compound; space group; case; functional; result; lab value
GaPSe2S2; No. 16; -; optB86b-vdW; "ρ_calc 3.37 g/cm^3; E_compound − E_competing phases 60 meV atom⁻¹"; -
B3 MgTe; -; -; r2SCAN+rVV10; "ρ_calc 3.78 g/cm^3; cohesion energy 3.19 eV atom⁻¹"; "MgTe (phase not stated): cohesive energy 571 kJ/mol (heats of formation); MgTe (wurtzite, P63mc): density 3.85 g/cm³"
Y12Co5Bi; No. 71; -; r²SCAN; "ρ_calc 5.76 g/cm^3; E_compound − E_competing phases -13 meV atom⁻¹; cohesion energy 4.40 eV atom⁻¹; DOS(EF) 0.53 per eV per atom"; -
BiAs; R3m; -; r2SCAN+rVV10; "ρ_calc 8.46 g/cm^3; E_compound − E_competing phases -46 meV atom⁻¹; cohesion energy 2.85 eV atom⁻¹; DOS(EF) 0.02 per eV per atom"; -
ScGeTe4; Cmc21; -; r2SCAN0; "ρ_calc 5.61 g/cm^3; E_compound − E_competing phases 113 meV atom⁻¹"; -
rocksalt BaTe; -; -; r²SCAN; "ρ_calc 4.99 g/cm^3; cohesion energy 4.27 eV atom⁻¹"; density 5.13 g/cm³ (298 K), cohesive energy 707 kJ/mol (heats of formation)
Mo15Se19; No. 176; -; r²SCAN; "ρ_calc 6.17 g/cm^3; E_compound − E_competing phases 47 meV atom⁻¹; cohesion energy 4.48 eV atom⁻¹; DOS(EF) 0.50 per eV per atom"; -
CrVS3; No. 11; -; r²SCAN; "ρ_calc 3.79 g/cm^3; E_compound − E_competing phases 11 meV atom⁻¹; cohesion energy 4.53 eV atom⁻¹"; -
InGaAsP; No. 9; -; r2SCAN+rVV10; "ρ_calc 5.06 g/cm^3; E_compound − E_competing phases 33 meV atom⁻¹; cohesion energy 3.48 eV atom⁻¹"; -
B1 HfN; -; -; r²SCAN; "ρ_calc 13.80 g/cm^3; cohesion energy 7.45 eV atom⁻¹; DOS(EF) 0.298 per eV per atom"; density 13.94 g/cm³ (fcc), cohesive energy 7.99 eV per atom (NaCl type)
Pr2Co3OsGe4; No. 115; -; r²SCAN; "ρ_calc 9.03 g/cm^3; E_compound − E_competing phases 13 meV atom⁻¹; DOS(EF) 0.49 per eV per atom"; -
Al2Se2S; No. 44; -; r²SCAN; "ρ_calc 3.32 g/cm^3; E_compound − E_competing phases 9 meV atom⁻¹; cohesion energy 4.12 eV atom⁻¹"; -
Sc6Se5; No. 12; -; r²SCAN; "ρ_calc 4.72 g/cm^3; E_compound − E_competing phases 58 meV atom⁻¹; cohesion energy 4.96 eV atom⁻¹; DOS(EF) 0.56 per eV per atom"; -
ScV2O6; No. 8; -; r2SCAN+U+rVV10; "ρ_calc 3.49 g/cm^3; E_compound − E_competing phases 78 meV atom⁻¹"; -
VCoIr; No. 194; -; r²SCAN; "ρ_calc 13.37 g/cm^3; E_compound − E_competing phases 47 meV atom⁻¹; cohesion energy 5.86 eV atom⁻¹; DOS(EF) 0.42 per eV per atom"; -
Sc2CSb; No. 194; -; r2SCAN+rVV10; "ρ_calc 5.20 g/cm^3; E_compound − E_competing phases -4 meV atom⁻¹; cohesion energy 5.62 eV atom⁻¹; DOS(EF) 0.26 per eV per atom"; -
Bi3InS6; No. 11; -; rev-vdW-DF2; "ρ_calc 6.06 g/cm^3; E_compound − E_competing phases 16 meV atom⁻¹"; -
half-Heusler YNiBi; F-43m; -; GGA-PBEsol; "ρ_calc 9.08 g/cm^3; E_compound − E_competing phases -71 meV atom⁻¹"; -
KMn2N2; I4/mmm; -; r²SCAN; "ρ_calc 3.88 g/cm^3; E_compound − E_competing phases 32 meV atom⁻¹; cohesion energy 3.81 eV atom⁻¹; DOS(EF) 0.82 per eV per atom"; -
Ca4As2S; No. 122; -; r2SCAN+rVV10; "ρ_calc 3.35 g/cm^3; E_compound − E_competing phases 11 meV atom⁻¹; cohesion energy 4.27 eV atom⁻¹"; -
PdSbTe; P213; -; r²SCAN; "ρ_calc 8.18 g/cm^3; E_compound − E_competing phases -34 meV atom⁻¹; cohesion energy 3.35 eV atom⁻¹; DOS(EF) 0.44 per eV per atom"; -
Th3NiSi2; No. 62; -; r²SCAN; "ρ_calc 9.58 g/cm^3; E_compound − E_competing phases 22 meV atom⁻¹; cohesion energy 5.98 eV atom⁻¹; DOS(EF) 0.69 per eV per atom"; -
CdZnTe2; No. 122; -; r2SCAN+rVV10; "ρ_calc 5.77 g/cm^3; E_compound − E_competing phases 4 meV atom⁻¹; cohesion energy 2.53 eV atom⁻¹"; -
trirutile-type Li2MoF6; No. 136; -; r2SCAN+U; "ρ_calc 3.74 g/cm^3; E_compound − E_competing phases -41 meV atom⁻¹"; -
CaMn2F6; No. 136; -; r2SCAN+U; "ρ_calc 3.47 g/cm^3; E_compound − E_competing phases 32 meV atom⁻¹"; -
KCuO2; No. 63; -; r²SCAN; "ρ_calc 3.24 g/cm^3; E_compound − E_competing phases -81 meV atom⁻¹; cohesion energy 3.77 eV atom⁻¹"; -
Pb3As2; No. 166; without spin polarization; r2SCAN+rVV10; "ρ_calc 8.94 g/cm^3; cohesion energy 3.19 eV atom⁻¹; DOS(EF) 0.167 per eV per atom"; -
WMo3; No. 225; -; r²SCAN; "ρ_calc 12.47 g/cm^3; E_compound − E_competing phases 1 meV atom⁻¹; cohesion energy 6.22 eV atom⁻¹; DOS(EF) 0.53 per eV per atom"; -
CaGe2; No. 164; -; r²SCAN; "ρ_calc 4.46 g/cm^3; E_compound − E_competing phases 25 meV atom⁻¹; cohesion energy 3.82 eV atom⁻¹; DOS(EF) 0.11 per eV per atom"; -
AgZnInTe3; No. 21; -; r²SCAN; "ρ_calc 5.78 g/cm^3; E_compound − E_competing phases 15 meV atom⁻¹; cohesion energy 2.68 eV atom⁻¹"; -
Sc2TiN3; No. 12; -; r²SCAN; "ρ_calc 4.69 g/cm^3; E_compound − E_competing phases 4 meV atom⁻¹; cohesion energy 6.62 eV atom⁻¹; DOS(EF) 0.24 per eV per atom"; -
VMo2O6; No. 136; -; r2SCANh; "ρ_calc 5.89 g/cm^3; E_compound − E_competing phases 31 meV atom⁻¹"; -